Calculations on the (101) surface of PbSi3 in P-4m2 with r2SCAN+rVV10 yield a surface energy of 0.8 J m⁻². Calculations on Sr4Cu2O7 in C2/m with HSE yield a theoretical E_gap of 0.0 eV. With r²SCAN, we obtain for MnNi6As in Fm-3m a weighted surface energy γ̄ (Wulff shape) of 1.859 J m⁻², an area fraction of the dominant facet family in the Wulff shape of 54 %, a particle flatness (Wulff model) of 1, an elongation of the equilibrium crystal shape of 1, a Wadell sphericity of the Wulff polyhedron of 0.94 and a formation energy at a particle size of 5 nm of 0.022 eV/atom. Calculations on PbB2Se4 in P2_1/c with r²SCAN yield a magnetic moment of 0.0 μ_B/atom. With r2SCAN (on a learned potential's structures, which DFT didn't relax again where its forces were small, with any size correction from that potential's own relaxations), we obtain for vaterite-type gadolinium borate in C2/c an activation barrier for oxygen vacancy migration in three dimensions of 2.13 eV. With r²SCAN, we obtain for La11LuY12O24(O2)12 in Cm an average volume per atom of 14 Å3/atom. With the study of a defect (r2SCAN+rVV10, against HSE06's band edges), we obtain for interstitial F in Sb4Se3S3 in Pmc21 a ΔEf of the defect at midgap under optimal growth conditions for its formation of 0.27 eV and a formation energy of the interstitial with the Fermi level at midgap, referenced to the pure element of -2.84 eV. Calculations on Co2ZnB in C2/m with GGA-PBEsol yield a mass density of 8.43 g/cm^3, an energy above the lowest-energy combination of other phases of 25 meV atom⁻¹ and a DOS at the Fermi level of 0.81 per eV per atom. With RPBE, we obtain for the (110) surface of Mn2FeCo in F-43m a ΔE_H (RPBE) of -0.53 eV, a ΔE_Cl (RPBE) of -1.42 eV and a RPBE adsorption energy difference E_ads(H) − E_ads(Cl) of 0.89 eV. With r²SCAN, we obtain for CaGa2Sb2O7 in R32 a magnetic moment of 0.0 μ_B/atom. Calculations on Y6RuZn5 in Cmmm with r²SCAN yield a formation enthalpy of -0.4 eV/atom. With HSE06 with spin-orbit coupling, we obtain for Pt2Bi3Sb in P21 a theoretical E_gap of 0.0 eV. With r²SCAN, we obtain for the (311) surface of PbGe7 in P-43m a surface energy of 0.8 J m⁻². With HSE, we obtain for lanthanum beryllate (La2Be2O5) in C2/c a theoretical minimum direct band gap of 5.70 eV. With r2SCAN+rVV10, we obtain for the (100) surface of Al2AsP in P-4m2 a surface energy of 1.1 J m⁻². Calculations on Ni2BiTe in P-6m2 with GGA-PBEsol yield a mass density of 10.33 g/cm^3, an energy above the lowest-energy combination of other phases of 0 meV atom⁻¹ and a DOS at the Fermi level of 0.68 per eV per atom. With r2SCAN with spin-orbit coupling, we obtain for LiTaO2 in P6_3/mmc a VB-edge spin splitting Δv from r2SCAN of 0.000 meV, a r2SCAN k-linear spin-splitting coefficient at the VBM of 0.00 eV Å, a Rashba-like share of the spin pattern at the top of the valence band (r2SCAN meta-GGA) of 0.00 %, a r²SCAN spin-splitting energy ΔE at the CBM of 0.000 meV and a linear spin-splitting coefficient at the conduction band minimum (r2SCAN) of 0.00 eV Å. When DyCu3S3 (trigonal, P-3) is measured, the density is 5.94 g/cm³ (pycnometric). With r²SCAN, we obtain for DyCu3S3 in R-3 a mass density of 6.13 g/cm^3 and an energy above the lowest-energy combination of other phases of -4 meV atom⁻¹. Calculations on NaScP2S6 in Fdd2 with r²SCAN yield a theoretical E_gap of 3.0 eV. Calculations on the (010) surface of SrV3O9 in C222_1 with r²SCAN yield an adsorption energy E_ads of H2O on a surface metal or metalloid cation of -0.85 eV, an adsorption energy E_ads of CO on a surface metal or metalloid cation of -0.29 eV and a relative energy of adsorption ΔEad(CO) − ΔEad(H2O) at a surface metal or metalloid ion of 0.56 eV. Calculations on the (11-23) surface of LiBaAs in P-6m2 with r2SCAN+rVV10 yield a surface energy of 0.8 J m⁻². Calculations on a neutral O vacancy in cesium pentatitanate (Cs2Ti5O11) in C2/m (O-rich limit) with r2SCAN+U yield a ΔEf of 5.4 eV. With r²SCAN, we obtain for the (221) surface of OsAl in Pm-3m a surface energy of 2.8 J m⁻². With r²SCAN, we obtain for the (102) surface of SrSm2FeS5 in I4/mcm (remark: 4f levels left out) an ionization energy of 4.5 eV. Calculations on LaIr3Ge2 in P6/mmm with r²SCAN yield a formation energy of the most stable exchange antisite pair of 2.81 eV. Calculations on ZrRhCu in Cmcm with r²SCAN yield a formation enthalpy of -0.6 eV/atom. With r2SCAN+rVV10, we obtain for Sm2OSe2 in P2_1/c a formation enthalpy of -2.8 eV/atom. Calculations on KSc4S6 in Cmcm with r2SCAN+rVV10 yield a modulus of rigidity (G) of 39 GPa and a modulus of elasticity of 98 GPa. Calculations on the (103) surface of SrSc2O2 in I4/mmm with r2SCAN+rVV10 yield an E_vac − EF of 3.0 eV. Calculations on the (310) surface of RbPaO3 in Pm-3m with r2SCAN+rVV10 yield a surface energy of 1.2 J m⁻². With r²SCAN, we obtain for the (211) surface of LaPd2O4 in I4_1/a a surface energy of 1.2 J m⁻². With r²SCAN, we obtain for Ca6SiO8 in Fm-3m an average volume per atom of 14 Å3/atom.